When Cr$_{2}$MnGeN in Pmm2, No. 25 is calculated with DFT-r2SCAN, the states at the Fermi level per eV per atom of its element (Cr 3d) is 0.55, the states at the Fermi level per eV per atom of its element (Mn 3d) is 0.35, the states at the Fermi level per eV per atom of its element (Ge 4s) is 0.089, the states at the Fermi level per eV per atom of its element (Ge 4p) is 0.33 and the states at the Fermi level per eV per atom of its element (N 2p) is 0.052. When NbPt6Cu5 in Cmmm is calculated with DFT-r2SCAN, the states at the Fermi level per eV per atom of its element (Nb 4d) is 0.50, the states at the Fermi level per eV per atom of its element (Pt 5d) is 0.29 and the states at the Fermi level per eV per atom of its element (Cu 3d) is 0.15. We ran DFT-r2SCAN on Mg$_{5}$Pt$_{6}$Ga in Immm, No. 71 and found that its states at the Fermi level per eV per atom of its element (Pt 5d) is 0.11, its states at the Fermi level per eV per atom of its element (Ga 4s) is 0.083 and its states at the Fermi level per eV per atom of its element (Ga 4p) is 0.30. When CaEuAu$_{2}$Ge$_{2}$ in Imm2, No. 44 is calculated with DFT-r2SCAN, the states at the Fermi level per eV per atom of its element (Ca 3d) is 0.24, the states at the Fermi level per eV per atom of its element (Eu 5d) is 0.51, the states at the Fermi level per eV per atom of its element (Eu 4f) is 0.41, the states at the Fermi level per eV per atom of its element (Au 5d) is 0.051, the states at the Fermi level per eV per atom of its element (Ge 4s) is 0.032 and the states at the Fermi level per eV per atom of its element (Ge 4p) is 0.21. We ran DFT-r2SCAN on Ta$_{6}$PtSb in Pm$\bar{3}$, No. 200 and found that its states at the Fermi level per eV per atom of its element (Ta 5d) is 1.32, its states at the Fermi level per eV per atom of its element (Pt 5d) is 0.68, its states at the Fermi level per eV per atom of its element (Sb 5s) is 0.018 and its states at the Fermi level per eV per atom of its element (Sb 5p) is 0.19. When Li$_{2}$Ag$_{2}$Au$_{2}$InAl in P$\bar{4}$m2, No. 115 is calculated with DFT-r2SCAN, the states at the Fermi level per eV per atom of its element (Ag 4d) is 0.051, the states at the Fermi level per eV per atom of its element (Au 5d) is 0.079, the states at the Fermi level per eV per atom of its element (In 5s) is 0.080, the states at the Fermi level per eV per atom of its element (In 5p) is 0.58 and the states at the Fermi level per eV per atom of its element (Al 3p) is 0.53. When TbIrIn in P$\bar{6}$2m, No. 189 is calculated with DFT-r2SCAN, the states at the Fermi level per eV per atom of its element (Tb 5d) is 0.64, the states at the Fermi level per eV per atom of its element (Ir 5d) is 0.46, the states at the Fermi level per eV per atom of its element (In 5s) is 0.045 and the states at the Fermi level per eV per atom of its element (In 5p) is 0.55. We ran r2SCAN+rVV10 on La$_{4}$BiSb$_{2}$As in P2/m, No. 10 and found that its states at the Fermi level per eV per atom of its element (As 4s) is 0.00 and its states at the Fermi level per eV per atom of its element (As 4p) is 0.037. We ran DFT-r2SCAN on La$_{8}$CuGe$_{5}$ in I$\bar{4}$, No. 82 and found that its states at the Fermi level per eV per atom of its element (La 5d) is 0.86, its states at the Fermi level per eV per atom of its element (La 4f) is 0.069, its states at the Fermi level per eV per atom of its element (Cu 3d) is 0.043, its states at the Fermi level per eV per atom of its element (Ge 4s) is 0.014 and its states at the Fermi level per eV per atom of its element (Ge 4p) is 0.17. We ran DFT-r2SCAN on ZrFeAl$_{5}$ in P4/mmm, No. 123 and found that its states at the Fermi level per eV per atom of its element (Zr 4d) is 0.60, its states at the Fermi level per eV per atom of its element (Fe 3d) is 1.14 and its states at the Fermi level per eV per atom of its element (Al 3p) is 0.17. When BaCu$_{5}$Al$_{2}$ in Immm, No. 71 is calculated with DFT-r2SCAN, the states at the Fermi level per eV per atom of its element (Ba 5d) is 0.78, the states at the Fermi level per eV per atom of its element (Cu 3d) is 0.10 and the states at the Fermi level per eV per atom of its element (Al 3p) is 0.77. When Y$_{2}$Ni$_{3}$GaSn$_{4}$ in P$\bar{4}$m2, No. 115 is calculated with DFT-r2SCAN, the states at the Fermi level per eV per atom of its element (Y 4d) is 0.49, the states at the Fermi level per eV per atom of its element (Ni 3d) is 0.38, the states at the Fermi level per eV per atom of its element (Ga 4s) is 0.046, the states at the Fermi level per eV per atom of its element (Ga 4p) is 0.14, the states at the Fermi level per eV per atom of its element (Sn 5s) is 0.020 and the states at the Fermi level per eV per atom of its element (Sn 5p) is 0.24. When YNi4Rh2 in I4/mmm is calculated with DFT-r2SCAN, the states at the Fermi level per eV per atom of its element (Y 4d) is 0.22, the states at the Fermi level per eV per atom of its element (Ni 3d) is 0.70 and the states at the Fermi level per eV per atom of its element (Rh 4d) is 1.07. We ran DFT-r2SCAN on Fe$_{5}$Co$_{2}$ in I4/mmm, No. 139 and found that its states at the Fermi level per eV per atom of its element (Fe 3d) is 0.37 and its states at the Fermi level per eV per atom of its element (Co 3d) is 0.28. We ran DFT-r2SCAN on NbCoNi$_{2}$ in P4/mmm, No. 123 and found that its states at the Fermi level per eV per atom of its element (Nb 4d) is 0.25, its states at the Fermi level per eV per atom of its element (Co 3d) is 0.10 and its states at the Fermi level per eV per atom of its element (Ni 3d) is 0.084. When MnNbTe$_{4}$ in P2/m, No. 10 is calculated with r2SCAN+rVV10, the states at the Fermi level per eV per atom of its element (Mn 3d) is 0.16, the states at the Fermi level per eV per atom of its element (Nb 4d) is 0.76, the states at the Fermi level per eV per atom of its element (Te 5s) is 0.008 and the states at the Fermi level per eV per atom of its element (Te 5p) is 0.29.